DFT results

A Cr-for-Ca substitution in calcium fluoride (CaF2) (Fm-3m) was studied in DD-RSH-CAM (remark: this charge state isn't settled), where its shortest Cr–F bond length, q = +3 equals 1.83 angstrom, its off-centre displacement of the Cr atom at charge +3 equals 0.27 angstrom, its shortest Cr–F bond length, q = +2 equals 1.81 angstrom, its off-centre displacement of the Cr atom at charge +2 equals 0.26 angstrom, its shortest Cr–F bond length, q = +1 equals 1.94 angstrom and its off-centre displacement of the Cr atom at charge +1 equals 0.00 angstrom.